{"formula": "amorphous InGaZnO4 with a low mass density of 5.24 g cm⁻³", "case": "O atom (neighbours Ga at 1.88 Å (which has 5 O), Zn at 1.88 Å (3 O), In at 2.13 Å (5 O); 2.53 Å from the defect) at an O vacancy holding two H (charge +1; as two H on metals; the missing O was bonded to 2 Ga and 2 Zn; nearest metals Ga at 1.8 Å, Zn at 2.1 Å, Ga at 2.7 Å, Zn at 3.0 Å and Zn at 3.6 Å)", "xc": "r²SCAN", "remark": "a learned potential made the glass; the structure isn't a minimum in HSE06; this form is never the stable one in HSE06", "net s spin on the atom (in its PAW sphere) [electrons]": 0.005, "net p spin on the atom (in its PAW sphere) [electrons]": 0.157}
{"formula": "amorphous InGaO_x (In/Ga = 1/2)", "case": "In atom (neighbours O at 2.07, 2.09, 2.11, 2.18 and 2.25 Å; nearest metal Ga at 3.08 Å; 4.05 Å from the defect) at an O vacancy (charge +1; the missing O was bonded to 1 In and 3 Ga; nearest metals In at 2.0 Å, Ga at 2.1 Å, Ga at 2.2 Å, Ga at 2.4 Å and Ga at 3.1 Å)", "xc": "LAK on r2SCAN geometries", "remark": "a learned potential made the glass; this form is never the stable one in HSE06", "net s spin on the atom (in its PAW sphere) [electrons]": 0.002, "net p spin on the atom (in its PAW sphere) [electrons]": 0.000, "net d spin on the atom (in its PAW sphere) [electrons]": 0.000}
{"formula": "amorphous In-Ga-Zn oxide (In:Ga:Zn = 2:1:1)", "case": "O atom (neighbours Ga at 1.84 Å (which has 3 O), In at 2.21 Å (6 O), In at 2.23 Å (5 O); 2.9 Å from the defect) at an O vacancy (charge +1; the missing O was bonded to 1 In, 1 Ga and 1 Zn; nearest metals Ga at 1.6 Å, In at 2.3 Å, Zn at 2.6 Å, Ga at 3.4 Å and Zn at 3.5 Å)", "xc": "LAK on r2SCAN geometries", "remark": "a learned potential made the glass; this form is never the stable one in HSE06", "net s spin on the atom (in its PAW sphere) [electrons]": 0.004, "net p spin on the atom (in its PAW sphere) [electrons]": 0.060}
{"formula": "amorphous InGaZnO_x (In/Ga/Zn molar ratio 5/1/6)", "case": "In atom (neighbours O at 2.07, 2.14, 2.19, 2.21, 2.22 and 2.42 Å; nearest metal Zn at 2.93 Å; 5.64 Å from the defect) at an O vacancy (charge +1; the missing O was bonded to 2 In and 2 Zn; nearest metals In at 2.0 Å, Zn at 2.1 Å, In at 2.2 Å, Zn at 2.6 Å and Ga at 3.6 Å)", "xc": "LAK on r2SCAN geometries", "remark": "a learned potential made the glass; this form is never the stable one in HSE06", "net s spin on the atom (in its PAW sphere) [electrons]": 0.001, "net p spin on the atom (in its PAW sphere) [electrons]": 0.002, "net d spin on the atom (in its PAW sphere) [electrons]": 0.001}
{"formula": "amorphous InGaO_x (In/Ga = 1/1)", "case": "Ga atom (neighbours O at 1.83, 1.83 and 1.86 Å; nearest metal Ga at 3.09 Å; 1.72 Å from the defect) at an O vacancy (charge +1; the missing O was bonded to 1 In and 2 Ga; nearest metals Ga at 1.7 Å, In at 1.9 Å, Ga at 2.6 Å, Ga at 3.3 Å and In at 3.4 Å)", "xc": "r²SCAN", "remark": "a learned potential made the glass; this form is never the stable one in HSE06", "net s spin on the atom (in its PAW sphere) [electrons]": 0.043, "net p spin on the atom (in its PAW sphere) [electrons]": 0.077, "net d spin on the atom (in its PAW sphere) [electrons]": 0.012}
{"formula": "amorphous GaZnO_x (Ga/Zn = 1/2)", "case": "O atom (neighbours Zn at 1.87 Å (which has 3 O), Zn at 1.88 Å (4 O), Zn at 1.98 Å (4 O); 2.46 Å from the defect) at interstitial H (charge 0; as a hydroxyl; nearest metals Ga at 2.4 Å, Zn at 2.5 Å, Ga at 2.6 Å, Zn at 2.7 Å and Zn at 2.8 Å)", "xc": "r²SCAN", "remark": "a learned potential made the glass; this form is never the stable one in HSE06", "net s spin on the atom (in its PAW sphere) [electrons]": 0.008, "net p spin on the atom (in its PAW sphere) [electrons]": 0.059}
{"formula": "amorphous Ga2O3 (a-Ga2O3)", "case": "Ga atom (neighbours O at 1.88, 1.90, 1.90 and 1.99 Å; nearest metal Ga at 2.76 Å; 2.0 Å from the defect) at an O vacancy (charge +1; the missing O was bonded to 3 Ga; nearest metals Ga at 1.7 Å, Ga at 2.0 Å, Ga at 2.8 Å, Ga at 3.1 Å and Ga at 3.4 Å)", "xc": "r²SCAN", "remark": "a learned potential made the glass; it may ionize in a larger cell; this form is never the stable one in HSE06", "net s spin on the atom (in its PAW sphere) [electrons]": 0.057, "net p spin on the atom (in its PAW sphere) [electrons]": 0.039, "net d spin on the atom (in its PAW sphere) [electrons]": 0.011}
{"formula": "amorphous InGaZnO_x (In/Ga/Zn molar ratio 1/1/4)", "case": "H atom (neighbours Zn at 1.77 Å (which has 4 O), In at 1.94 Å (4 O), Zn at 1.95 Å (3 O); nearest O at 2.54 and 2.61 Å) at an O vacancy holding two H (charge +1; as two H on metals; the missing O was bonded to 2 In and 2 Zn; nearest metals Zn at 2.0 Å, In at 2.0 Å, Zn at 2.2 Å, In at 2.9 Å and Ga at 3.0 Å)", "xc": "HSE06 on r2SCAN geometries", "remark": "a learned potential made the glass; the structure isn't a minimum in HSE06; this form is never the stable one in HSE06", "net s spin on the atom (in its PAW sphere) [electrons]": 0.017}
{"formula": "amorphous InGaO_x (In/Ga = 1/5)", "case": "O atom (neighbours Ga at 1.89 Å (which has 5 O), Ga at 2.00 Å (6 O), In at 2.12 Å (4 O), Ga at 2.25 Å (6 O); 4.35 Å from the defect) at an O vacancy holding one H (charge 0; as H on metal; the missing O was bonded to 3 Ga; nearest metals Ga at 1.8 Å, Ga at 1.9 Å, Ga at 2.2 Å, Ga at 3.3 Å and In at 3.9 Å)", "xc": "LAK on r2SCAN geometries", "remark": "a learned potential made the glass; the structure isn't a minimum in HSE06; this form is never the stable one in HSE06", "net s spin on the atom (in its PAW sphere) [electrons]": 0.010, "net p spin on the atom (in its PAW sphere) [electrons]": 0.093}
{"formula": "amorphous GaZnO_x (Ga/Zn = 1/1)", "case": "O atom (neighbours Ga at 1.86 Å (which has 3 O), Zn at 1.90 Å (4 O), Zn at 1.94 Å (5 O); 2.87 Å from the defect) at an O vacancy (charge +1; the missing O was bonded to 2 Ga and 1 Zn; nearest metals Ga at 1.6 Å, Zn at 2.6 Å, Ga at 2.7 Å, Ga at 3.1 Å and Zn at 3.2 Å)", "xc": "r²SCAN", "remark": "a learned potential made the glass; this form is never the stable one in HSE06", "net s spin on the atom (in its PAW sphere) [electrons]": 0.007, "net p spin on the atom (in its PAW sphere) [electrons]": 0.056}
{"formula": "amorphous In-Ga-Zn oxide (In:Ga:Zn = 1:4:1)", "case": "H atom (no metal; nearest O at 2.22 and 2.25 Å; H at 0.771 Å) at an O vacancy holding two H (charge +1; as H2; the missing O was bonded to 3 Ga; nearest metals Ga at 1.9 Å, Ga at 2.4 Å, Ga at 2.8 Å, Ga at 3.0 Å and Ga at 3.2 Å)", "xc": "HSE06 on r2SCAN geometries", "remark": "a learned potential made the glass; this form is never the stable one in HSE06", "net s spin on the atom (in its PAW sphere) [electrons]": 0.064}
{"formula": "amorphous InGaZnO_x (In/Ga/Zn molar ratio 1/1/2)", "case": "O atom (neighbours Zn at 1.90 Å (which has 4 O), Zn at 1.96 Å (4 O), In at 2.10 Å (5 O), Zn at 2.13 Å (4 O); 2.4 Å from the defect) at interstitial H (charge 0; as H on metal; nearest metals Zn at 1.7 Å, In at 2.2 Å, Zn at 2.4 Å, Zn at 2.6 Å and Zn at 3.2 Å)", "xc": "r²SCAN", "remark": "a learned potential made the glass; the structure isn't a minimum in HSE06; this form is never the stable one in HSE06", "net s spin on the atom (in its PAW sphere) [electrons]": 0.006, "net p spin on the atom (in its PAW sphere) [electrons]": 0.104}
{"formula": "amorphous Ga-Zn oxide (Ga:Zn = 5:1)", "case": "Ga atom (neighbours O at 1.82, 1.84, 1.86 and 1.97 Å; nearest metal Ga at 3.08 Å; 4.47 Å from the defect) at an O vacancy holding one H (charge 0; as H on metal; the missing O was bonded to 3 Ga; nearest metals Ga at 1.8 Å, Ga at 2.0 Å, Ga at 2.1 Å, Ga at 3.2 Å and Ga at 3.4 Å)", "xc": "LAK on r2SCAN geometries", "remark": "a learned potential made the glass; it may ionize in a larger cell; this form is never the stable one in HSE06", "net s spin on the atom (in its PAW sphere) [electrons]": 0.010, "net p spin on the atom (in its PAW sphere) [electrons]": 0.004, "net d spin on the atom (in its PAW sphere) [electrons]": 0.000}
{"formula": "amorphous GaZnO_x (Ga/Zn = 2/1)", "case": "Ga atom (neighbours O at 1.79, 1.83, 1.84 and 1.91 Å; nearest metal Ga at 2.68 Å; 4.39 Å from the defect) at an O vacancy (charge +1; the missing O was bonded to 3 Ga; nearest metals Ga at 1.7 Å, Ga at 2.4 Å, Zn at 3.3 Å, Zn at 3.4 Å and Ga at 3.5 Å)", "xc": "r²SCAN", "remark": "a learned potential made the glass; this form is never the stable one in HSE06", "net s spin on the atom (in its PAW sphere) [electrons]": 0.004, "net p spin on the atom (in its PAW sphere) [electrons]": 0.004, "net d spin on the atom (in its PAW sphere) [electrons]": 0.001}
{"formula": "amorphous InGaZnO_x (In/Ga/Zn molar ratio 2/1/3)", "case": "O atom (neighbours Zn at 1.93 Å (which has 4 O), Zn at 2.01 Å (4 O), In at 2.13 Å (6 O), Zn at 2.14 Å (4 O); H at 2.17 Å; 2.17 Å from the defect) with the most spin in its sphere at interstitial H (charge 0; as H on metal; nearest metals Zn at 1.6 Å, Zn at 1.7 Å, Zn at 1.9 Å, Zn at 3.2 Å and Zn at 3.2 Å)", "xc": "r²SCAN", "remark": "a learned potential made the glass; the structure isn't a minimum in HSE06; this form is never the stable one in HSE06", "net s spin on the atom (in its PAW sphere) [electrons]": 0.006, "net p spin on the atom (in its PAW sphere) [electrons]": 0.144}
{"formula": "amorphous In-Ga-Zn oxide (In:Ga:Zn = 1:3:6)", "case": "O atom (neighbours Ga at 1.87 Å (which has 4 O), Zn at 1.98 Å (4 O), Ga at 2.21 Å (4 O), Zn at 2.21 Å (4 O), Zn at 2.49 Å (5 O); 2.88 Å from the defect) at an O vacancy (charge +1; the missing O was bonded to 1 Ga and 2 Zn; nearest metals Zn at 1.8 Å, Ga at 1.8 Å, Ga at 2.8 Å, Zn at 2.9 Å and Zn at 3.4 Å)", "xc": "r²SCAN", "remark": "a learned potential made the glass; it may ionize in a larger cell; this form is never the stable one in HSE06", "net s spin on the atom (in its PAW sphere) [electrons]": 0.007, "net p spin on the atom (in its PAW sphere) [electrons]": 0.032}
{"formula": "amorphous InGaZnO_x (In/Ga/Zn molar ratio 3/1/2)", "case": "In atom (neighbours O at 2.10, 2.16, 2.16 and 2.24 Å; nearest metal Zn at 3.01 Å; 2.1 Å from the defect) with the most spin in its sphere at an O vacancy (charge +1; the missing O was bonded to 3 In and 1 Zn; nearest metals Zn at 1.7 Å, In at 2.1 Å, In at 2.4 Å, In at 2.7 Å and In at 3.4 Å)", "xc": "LAK on r2SCAN geometries", "remark": "a learned potential made the glass; it may ionize in a larger cell; this form is never the stable one in HSE06", "net s spin on the atom (in its PAW sphere) [electrons]": 0.113, "net p spin on the atom (in its PAW sphere) [electrons]": 0.073, "net d spin on the atom (in its PAW sphere) [electrons]": 0.002}
{"formula": "amorphous In-Zn oxide (In:Zn = 2:1)", "case": "In atom (neighbours O at 2.06, 2.11, 2.12, 2.15 and 2.20 Å; nearest metal In at 3.13 Å; 2.78 Å from the defect) at interstitial H (charge 0; as H on metal; nearest metals Zn at 1.7 Å, Zn at 2.4 Å, In at 2.8 Å, In at 3.1 Å and Zn at 3.2 Å)", "xc": "r²SCAN", "remark": "a learned potential made the glass; the structure isn't a minimum in HSE06; this form is never the stable one in HSE06", "net s spin on the atom (in its PAW sphere) [electrons]": -0.002, "net p spin on the atom (in its PAW sphere) [electrons]": -0.002, "net d spin on the atom (in its PAW sphere) [electrons]": 0.000}
{"formula": "amorphous In-Ga-Zn oxide (In:Ga:Zn = 1:2:1)", "case": "In atom (neighbours O at 2.09, 2.15, 2.55 and 2.64 Å; nearest metal In at 3.14 Å; 2.6 Å from the defect) with the most spin in its sphere at an O vacancy holding one H (charge 0; as H on metal; the missing O was bonded to 1 In and 2 Zn; nearest metals Zn at 1.8 Å, Zn at 1.8 Å, In at 2.6 Å, Ga at 3.3 Å and Ga at 3.7 Å)", "xc": "LAK on r2SCAN geometries", "remark": "a learned potential made the glass; this form is never the stable one in HSE06", "net s spin on the atom (in its PAW sphere) [electrons]": 0.260, "net p spin on the atom (in its PAW sphere) [electrons]": 0.074, "net d spin on the atom (in its PAW sphere) [electrons]": -0.006}
{"formula": "amorphous InGaZnO_x (In/Ga/Zn molar ratio 2/1/2)", "case": "O atom (neighbours Ga at 1.85 Å (which has 3 O), In at 2.09 Å (4 O), In at 2.10 Å (6 O); 2.98 Å from the defect) at an O vacancy (charge +1; the missing O was bonded to 1 In, 1 Ga and 1 Zn; nearest metals Ga at 1.9 Å, Zn at 2.1 Å, Zn at 2.6 Å, In at 3.0 Å and Ga at 3.7 Å)", "xc": "r²SCAN", "remark": "a learned potential made the glass; this form is never the stable one in HSE06", "net s spin on the atom (in its PAW sphere) [electrons]": 0.007, "net p spin on the atom (in its PAW sphere) [electrons]": 0.056}
{"formula": "amorphous In-Ga oxide (In:Ga = 3:1)", "case": "O atom (neighbours In at 2.03 Å (which has 4 O), In at 2.07 Å (5 O), In at 2.20 Å (6 O); 2.48 Å from the defect) at an O vacancy (charge +1; the missing O was bonded to 2 In and 1 Ga; nearest metals Ga at 1.8 Å, In at 2.1 Å, In at 2.7 Å, In at 2.9 Å and In at 3.7 Å)", "xc": "r²SCAN", "remark": "a learned potential made the glass; this form is never the stable one in HSE06", "net s spin on the atom (in its PAW sphere) [electrons]": 0.003, "net p spin on the atom (in its PAW sphere) [electrons]": 0.045}
{"formula": "amorphous InGaZnO_x (In/Ga/Zn molar ratio 4/2/3)", "case": "In atom (neighbours O at 2.10, 2.12, 2.19, 2.22 and 2.26 Å; H at 2.01 Å; nearest metal Zn at 3.03 Å; 2.01 Å from the defect) at interstitial H (charge 0; as H on metal; nearest metals In at 2.0 Å, In at 2.2 Å, Ga at 2.3 Å, In at 2.5 Å and In at 3.3 Å)", "xc": "HSE06 on r2SCAN geometries", "remark": "a learned potential made the glass; this form is never the stable one in HSE06", "net s spin on the atom (in its PAW sphere) [electrons]": 0.000, "net p spin on the atom (in its PAW sphere) [electrons]": 0.016, "net d spin on the atom (in its PAW sphere) [electrons]": 0.016}
{"formula": "amorphous InGaZnO_x (In/Ga/Zn molar ratio 3/1/1)", "case": "In atom (neighbours O at 2.04, 2.06, 2.12 and 2.21 Å; H at 1.89 Å; nearest metal Zn at 3.01 Å; 1.89 Å from the defect) at interstitial H (charge 0; as H on metal; nearest metals Zn at 1.7 Å, In at 1.9 Å, In at 3.4 Å, In at 3.5 Å and Zn at 3.6 Å)", "xc": "r²SCAN", "remark": "a learned potential made the glass; the structure isn't a minimum in HSE06; this form is never the stable one in HSE06", "net s spin on the atom (in its PAW sphere) [electrons]": -0.001, "net p spin on the atom (in its PAW sphere) [electrons]": 0.010, "net d spin on the atom (in its PAW sphere) [electrons]": 0.015}
{"formula": "amorphous InGaZnO_x (In/Ga/Zn molar ratio 10/1/1)", "case": "In atom (neighbours O at 2.11, 2.14, 2.25, 2.34, 2.38 and 2.41 Å; nearest metal Ga at 3.17 Å; 5.49 Å from the defect) at an O vacancy (charge +1; the missing O was bonded to 3 In and 1 Zn; nearest metals In at 2.2 Å, In at 2.2 Å, Zn at 2.7 Å, In at 2.8 Å and Zn at 3.7 Å)", "xc": "HSE06 on r2SCAN geometries", "remark": "a learned potential made the glass; this form is never the stable one in HSE06", "net s spin on the atom (in its PAW sphere) [electrons]": 0.003, "net p spin on the atom (in its PAW sphere) [electrons]": 0.000, "net d spin on the atom (in its PAW sphere) [electrons]": 0.000}
{"formula": "amorphous InGaZnO_x (In/Ga/Zn molar ratio 4/1/1)", "case": "In atom (neighbours O at 2.08, 2.19, 2.20, 2.21 and 2.25 Å; nearest metal Zn at 3.01 Å; 5.06 Å from the defect) at an O vacancy (charge +1; the missing O was bonded to 2 In and 1 Ga; nearest metals In at 1.9 Å, In at 2.0 Å, Ga at 2.8 Å, In at 3.2 Å and In at 4.0 Å)", "xc": "LAK on r2SCAN geometries", "remark": "a learned potential made the glass; it may ionize in a larger cell; this form is never the stable one in HSE06", "net s spin on the atom (in its PAW sphere) [electrons]": 0.003, "net p spin on the atom (in its PAW sphere) [electrons]": 0.001, "net d spin on the atom (in its PAW sphere) [electrons]": 0.000}
{"formula": "amorphous InZnO_x (In/Zn = 5/1)", "case": "Zn atom (neighbours O at 1.88, 1.98, 1.98 and 2.05 Å; H at 1.75 Å; nearest metal In at 2.91 Å; 1.75 Å from the defect) at interstitial H (charge 0; as H on metal; nearest metals Zn at 1.7 Å, In at 2.1 Å, In at 3.0 Å, In at 3.1 Å and In at 3.2 Å)", "xc": "LAK on r2SCAN geometries", "remark": "a learned potential made the glass; the structure isn't a minimum in HSE06; this form is never the stable one in HSE06", "net s spin on the atom (in its PAW sphere) [electrons]": -0.017, "net p spin on the atom (in its PAW sphere) [electrons]": -0.014, "net d spin on the atom (in its PAW sphere) [electrons]": 0.109}
{"formula": "amorphous InGaO_x (In/Ga = 2/1)", "case": "O atom (neighbours In at 2.07 Å (which has 6 O), In at 2.20 Å (6 O), In at 2.24 Å (6 O), In at 2.42 Å (5 O); 2.53 Å from the defect) at an O vacancy (charge +1; the missing O was bonded to 2 In and 1 Ga; nearest metals Ga at 1.9 Å, In at 2.0 Å, In at 2.7 Å, In at 3.3 Å and In at 3.5 Å)", "xc": "LAK on r2SCAN geometries", "remark": "a learned potential made the glass; it may ionize in a larger cell; this form is never the stable one in HSE06", "net s spin on the atom (in its PAW sphere) [electrons]": 0.006, "net p spin on the atom (in its PAW sphere) [electrons]": 0.046}
{"formula": "amorphous InZnO_x (In/Zn = 1/1)", "case": "O atom (neighbours Zn at 2.00 Å (which has 5 O), In at 2.21 Å (6 O), In at 2.24 Å (6 O), Zn at 2.36 Å (6 O); 2.41 Å from the defect) at interstitial H (charge 0; as H on metal; nearest metals Zn at 1.7 Å, In at 2.1 Å, In at 2.4 Å, In at 3.0 Å and In at 3.3 Å)", "xc": "LAK on r2SCAN geometries", "remark": "a learned potential made the glass; the structure isn't a minimum in HSE06; this form is never the stable one in HSE06", "net s spin on the atom (in its PAW sphere) [electrons]": 0.005, "net p spin on the atom (in its PAW sphere) [electrons]": 0.146}
{"formula": "amorphous InZnO_x (In/Zn = 1/2)", "case": "Zn atom (neighbours O at 1.96, 2.01 and 2.06 Å; nearest metal Zn at 2.63 Å; 1.77 Å from the defect) with the most spin in its sphere at an O vacancy (charge +1; the missing O was bonded to 3 Zn; nearest metals Zn at 1.7 Å, Zn at 1.8 Å, Zn at 2.1 Å, Zn at 2.9 Å and Zn at 3.2 Å)", "xc": "HSE06 on r2SCAN geometries", "remark": "a learned potential made the glass; it may ionize in a larger cell; this form is never the stable one in HSE06", "net s spin on the atom (in its PAW sphere) [electrons]": 0.071, "net p spin on the atom (in its PAW sphere) [electrons]": 0.056, "net d spin on the atom (in its PAW sphere) [electrons]": 0.008}
{"formula": "amorphous InGaZnO_x (In/Ga/Zn molar ratio 1/3/2)", "case": "Zn atom (neighbours O at 1.89, 1.90, 2.12 and 2.19 Å; nearest metal Ga at 2.87 Å; 3.87 Å from the defect) at an O vacancy (charge +1; the missing O was bonded to 2 Ga and 1 Zn; nearest metals Ga at 1.9 Å, Ga at 1.9 Å, Zn at 2.8 Å, Ga at 3.2 Å and Ga at 3.3 Å)", "xc": "HSE06 on r2SCAN geometries", "remark": "a learned potential made the glass; this form is never the stable one in HSE06", "net s spin on the atom (in its PAW sphere) [electrons]": -0.001, "net p spin on the atom (in its PAW sphere) [electrons]": -0.001, "net d spin on the atom (in its PAW sphere) [electrons]": 0.000}